| crystal | symmetry | functional | remark | result |
|---|---|---|---|---|
| LuRh3IrB4 | P21/m | r²SCAN | - | mean atomic volume 11.5 Å³ per atom |
| rhombohedral Cu2CrOsO6 | R3 | r²SCAN | the magnetic order is undecided | magnetic moment per atom 0.20 μB/atom |
| trigonal CdFeTeO6 | P312 | r2SCAN+U | - | ΔH_f -1.30 eV atom⁻¹ |
| tetragonal RbCeGa8 | I41/amd | r²SCAN | - | largest atom-resolved magnetic moment 1.13 Bohr magnetons; unsigned degree of spin polarisation at E_F 0.0 % |